Computed values

| crystal | symmetry | method | remark | ΔEf [eV atom⁻¹] |
|---|---|---|---|---|
| Hf₂TiCN | R3m | SCAN+rVV10 | doubtful: it includes the strain energy of another functional's geometry | -1.30 |